According to DFT (r2SCAN), Cs4MgAsP (R3m) has a transverse acoustic velocity vT in polycrystalline form of 1.219 km s⁻¹ and an elastic Debye temperature θD of 112.1 K.
According to optB88-vdW, Cd2SnPbP4 (I-4) has a transverse acoustic velocity vT in polycrystalline form of 2.154 km s⁻¹ and an elastic Debye temperature θD of 237.2 K.
At the DFT (r2SCAN) level, TaRuCu3Pt (R3m) shows a transverse acoustic velocity vT in polycrystalline form of 2.267 km s⁻¹ and an elastic Debye temperature θD of 319.6 K.
At the SevenNet-l3i5 (machine-learned potential) level, Ba3Cu6Si2Ge (C2/m) shows a transverse acoustic velocity vT in polycrystalline form of 1.939 km s⁻¹ and an elastic Debye temperature θD of 231.2 K.
According to MACE-MPA-0 (machine-learned potential), LaInZnTe2Se (Pm) has a transverse acoustic velocity vT in polycrystalline form of 1.432 km s⁻¹ and an elastic Debye temperature θD of 144.6 K.
According to DFT (PBEsol), ordered Li2BaAs0.5P1.5 (Amm2) has a transverse acoustic velocity vT in polycrystalline form of 3.233 km s⁻¹ and an elastic Debye temperature θD of 389.5 K.
According to MACE-MPA-0 (machine-learned potential), YLu2AlLa12O4 (Pmm2) has a transverse acoustic velocity vT in polycrystalline form of 2.162 km s⁻¹ and an elastic Debye temperature θD of 238.2 K.
According to PET-OMAD-S (machine-learned potential), Mg2Cd2ZnS3Se2 (Cm) has a transverse acoustic velocity vT in polycrystalline form of 2.092 km s⁻¹ and an elastic Debye temperature θD of 243.2 K.